DFT results

1. Tl5Br4I (#12), (100) surface plane, 20.3 Å film: AM05 electron affinity 2.83 eV
2. Cu2ZnSnO4 (C2/m), neutral Zn vacancy, 32-atom cell: r²SCAN (remark: doubtful) net spin magnetisation per cell 2 μ_B